Calculated properties

Calculations on a (001) slab of Mg3Zn16AlO(OH)20F19 [P1] with r2SCAN yield an E_surf of 0.73 J m⁻².
Calculations on a (10-15) slab of VSb2I2 [P-3m1] with r²SCAN+rVV10 yield an E_surf of 0.40 J m⁻².
Calculations on a (100) slab of (NH4)6Tl3Mg8RuF27 [P1] with r2SCAN (remark: perhaps lowered by a distortion) yield an E_surf of 0.74 J m⁻².
Calculations on the (010) surface of LiZn2GaO4 [Pmn21] with r2SCAN yield an E_surf of 1.14 J m⁻².
With r2SCAN, we obtain for a (001) slab of SrLa2Co2ThO8 [P4/mmm] an E_surf of 1.02 J m⁻².
With r²SCAN+rVV10, we obtain for the (211) surface of Sc3Ta3Os8Sn2 [Pm-3m] an E_surf of 3.11 J m⁻².
Calculations on a (10-11) slab of Ta8Os3Ir5Be3Al3Sn5 [R3m] with r2SCAN (remark: may be polar) yield an E_surf of 2.03 J m⁻².
Calculations on a (0001) slab of Bi20Se3 [R-3m] with r²SCAN+D4 yield an E_surf of 0.24 J m⁻².
Calculations on the (100) surface of NiGaSn [F-43m] (no spin) with r2SCAN yield an E_surf of 1.27 J m⁻².
With r2SCAN, we obtain for a (001) slab of V3Ni10Ga [C2/m] an E_surf of 1.88 J m⁻².
With r2SCAN, we obtain for a (10-10) slab of Ti10GaSb6 [P-31m] an E_surf of 1.24 J m⁻².
Calculations on the (015) surface of Ta2VB4 [Immm] with r2SCAN yield an E_surf of 2.89 J m⁻².
With r2SCAN, we obtain for the (111) surface of La3Ir3O11 [Pn-3] an E_surf of 1.39 J m⁻².
With PBEsol, we obtain for a (20-21) slab of CaRh3Zn2 [P6/mmm] an E_surf of 1.57 J m⁻².
Calculations on a (100) slab of spinel Y2CdSe4 with r²SCAN+rVV10 yield an E_surf of 0.69 J m⁻².
With r2SCAN, we obtain for a (110) slab of LiBe2BO4 [Pc] (remark: may be polar) an E_surf of 1.32 J m⁻².
With r2SCAN, we obtain for a (0001) slab of MgB2C2 [R-3c] an E_surf of 1.20 J m⁻².
With r2SCAN, we obtain for the (10-10) surface of Cs4NaSnWO3F9 [P3m1] an E_surf of 0.24 J m⁻².
With r2SCAN, we obtain for a (21-30) slab of Tb(SH)3 [P6_3/m] an E_surf of 0.16 J m⁻².
With r2SCAN, we obtain for a (100) slab of Ni4GeB [Pnma] (non-spin-polarized) an E_surf of 2.01 J m⁻².
Calculations on the (31-1) surface of Cs2Cu3Au3S4 [Cm] with r²SCAN+rVV10 yield an E_surf of 0.35 J m⁻².
With r²SCAN+rVV10, we obtain for a (010) slab of SnGeTe2 [Pm] an E_surf of 0.39 J m⁻².
Calculations on a (0001) slab of Cs3C14 [R-3] (alt. termination) with r²SCAN+rVV10 (remark: perhaps lowered by a distortion) yield an E_surf of 0.24 J m⁻².
Calculations on a (01-12) slab of Sr3Sc4O9 [R3] with r2SCAN yield an E_surf of 1.09 J m⁻².